Q: What does PET-MAD-S 1.6 (machine-learned potential) give for Zn2SiO4 (I-42d) (-3% uniaxial strain along [001], other dimensions held)?
A: The total energy per atom referenced to zero strain is 6.333 meV atom⁻¹ and the σ_uniaxial (tensile > 0) is -6.010 GPa.

Task: estimate the SevenNet-l3i5 (machine-learned potential) result for Pd5NiSi3 (I-4m2) (uniaxial [100] strain of -1.5%, laterally clamped).
Answer: total energy per atom referenced to zero strain 2.786 meV atom⁻¹ and σ_uniaxial (tensile > 0) -3.933 GPa